## clean Pt(111), tetrakis(ethylmethylamido)hafnium adsorbed, in-plane cell area 1.07 nm²
r²SCAN+rVV10 results
remark: crowded by its periodic images; its electronic state is in doubt
shortest adsorbate–surface Hf–Pt distance (Hf of the adsorbate, Pt of the surface): 2.81 angstrom
shortest adsorbate–surface N–Pt distance (N of the adsorbate, Pt of the surface): 2.09 angstrom
adsorption-induced elongation of the molecule's longest-stretched Hf-N bond: 18 %
net Bader charge of the adsorbed molecule: 0.65 e